DFT results

InSb-I, substitutional palladium impurity at the indium site by hybrid DFT (HSE06) → nearest-neighbour distance d_NN of Pd (neighbour: Sb), charge 0 2.60 angstrom, distance of the Pd atom from the lattice site, charge 0 0.03 angstrom